| Compound | Symmetry | Case | Theory | Remark | Result |
|---|---|---|---|---|---|
| monoclinic ScB3O6(10-1) surface | No. 5 | - | r²SCAN+rVV10 | - | γ_surf 0.94 J/m2 |
| Y3NbO7 | C2221 | - | DFT (r2SCAN) | - | heat of formation -3.64 eV/atom |
| hexagonal Hf2GaC | No. 194 | - | r²SCAN+rVV10 | - | elastic shear modulus 113 GPa; Young's modulus E 272 GPa |
| chalcopyrite AgInSe2 | I-42d | temperature: 900, bands: hse06, carriers: electrons, doping: 19 | strained cells' levels (r²SCAN, without spin-orbit coupling) | - | electron deformation potential 4.0 eV |
| triclinic Cu2Mg3(AsO4)4 | No. 1 | - | r²SCAN+U | - | relative weight of four-phonon processes in the scattering of heat-conducting phonons at 300 K (r2SCAN+U Boltzmann transport) 14.8 % |
| orthorhombic Th3Hg2C | No. 59 | - | DFT-PBEsol | - | volume 24.1 Å³ per atom |
| tetragonal IrGa4Al | No. 140 | - | DFT (r2SCAN) | - | magnetic moment per atom 0.00 μB/atom |
| trigonal La3N2S | No. 164 | - | DFT (r2SCAN) | - | magnetic moment per atom 0.00 μB/atom |
| tetragonal Cr3MnAl2 | No. 123 | double counting: fixed, bands: r2scan, kelvin: 600 | r²SCAN+DMFT at 600 K with a fixed double counting | - | relative resistivity variation (assumed scattering rate 1/τ → 0.1/τ) 19 %; DMFT power factor in the paramagnetic state at 600 K 0.4 μW/(cm K²); paramagnetic-state electron thermal conductivity at 600 K from dynamical mean-field theory 10.3 W/m-K |
| monoclinic GeSi2Te6 | No. 15 | - | r²SCAN+rVV10 | - | volume 33.1 Å³ per atom |
| trigonal SrGeTeO6 | No. 149 | temperature: 300, mass of: Sr, mass: 207.2 | Boltzmann equation in r²SCAN, with Sr's mass set to 207.2 | - | relative coherence contribution to the lattice thermal conductivity at 300 K (BTE, r2SCAN, one element's mass changed) 2.32 %; Γ_4ph/Γ_total of heat-carrying phonons at 300 K (r2SCAN, BTE, mass of one element changed) 5.9 %; Λ50 at 300 K (phonon BTE, r2SCAN, mass of one element changed) 23.0 nm; lattice thermal conductivity along the a axis at 300 K from the Boltzmann transport equation in r2SCAN with the atomic mass of one element changed 10.44 W/m-K; κL along b at 300 K (r2SCAN, phonon BTE, modified mass for one element) 10.44 W/m-K; phonon thermal conductivity in the c direction at 300 K from the BTE with r2SCAN force constants and one element assigned a different mass 5.05 W/m-K |
| BaLa2ZnS5 | I4/mcm | - | DFT (r2SCAN) | - | r2SCAN Boltzmann-transport lattice thermal conductivity κl along the best-conducting direction at 300 K 1.40 W/m-K |
| tetragonal GaGe2Bi | No. 122 | - | r²SCAN+rVV10 | - | elastic shear modulus 31 GPa; Young's modulus E 79 GPa |
| Mg2MnGa3 | Cmcm | - | r²SCAN, from the optical spectrum | - | intraband plasma energy ħω_p 3.79 eV |
| orthorhombic YTaN2(010) surface | No. 62 | - | DFT (r2SCAN) | - | electron work function 3.48 eV |
| orthorhombic Sr2Fe3O3Se2 | No. 55 | - | Boltzmann equation in r²SCAN | without scattering by spins | highest-to-lowest directional ratio of lattice thermal conductivity κl at 300 K obtained by solving the BTE with r2SCAN force constants 2.75; smallest eigenvalue of the κL tensor at 300 K (r2SCAN-BTE) 1.33 W/m-K; lattice thermal conductivity (κxx + κyy + κzz)/3 at 300 K in r2SCAN 2.33 W/m-K |
| tetragonal LaMgGeSi | No. 141 | - | DFT (r2SCAN) | - | middle principal plasma frequency normalised by the highest 1; solar absorptivity of a planar surface 46 %; visible light transmittance of a film 10 nm thick 23 %; plasmonic quality factor −ε1/ε2 at 633 nm 0.00; reflectivity R(λ = 633 nm) 50 %; difference in reflectivity between polarization directions at a wavelength of 633 nm 9 points |
| trigonal Y2AuGa3 | No. 156 | - | DFT (r2SCAN) | - | B0 86 GPa |
| hexagonal RaAl(BO3)F2 | No. 190 | temperature: 300, mass of: Ra, mass: 137.3 | Boltzmann equation in r²SCAN, with Ra's mass set to 137.3 | - | relative coherence contribution to the lattice thermal conductivity at 300 K (BTE, r2SCAN, one element's mass changed) 6.06 %; Γ_4ph/Γ_total of heat-carrying phonons at 300 K (r2SCAN, BTE, mass of one element changed) 11.6 %; Λ50 at 300 K (phonon BTE, r2SCAN, mass of one element changed) 19.7 nm; lattice thermal conductivity along the a axis at 300 K from the Boltzmann transport equation in r2SCAN with the atomic mass of one element changed 3.62 W/m-K; κL along b at 300 K (r2SCAN, phonon BTE, modified mass for one element) 3.62 W/m-K; phonon thermal conductivity in the c direction at 300 K from the BTE with r2SCAN force constants and one element assigned a different mass 2.82 W/m-K |
| tetragonal CaNb4O6 | No. 123 | - | DFT (r2SCAN) | - | theoretical density 6.07 g/cm^3; E_compound − E_competing phases 94 meV atom⁻¹; cohesive energy Ec 6.65 eV/atom; density of states at the Fermi level 0.20 per eV per atom |
| monoclinic Fe8Ga2Ge | No. 12 | - | DFT (r2SCAN) | - | magnetic moment per atom 1.87 μB/atom |
| cubic HfW | No. 221 | - | r²SCAN, from the Fermi surface | - | mean plasma frequency 8.62 eV |
| BeZnSn2As4 | I-4 | (114) surface | r²SCAN+rVV10 | - | γ_surf 0.97 J/m2 |
| orthorhombic PrPd2Sn4(110) surface | No. 63 | - | r²SCAN+rVV10 | - | γ_surf 1.08 J/m2 |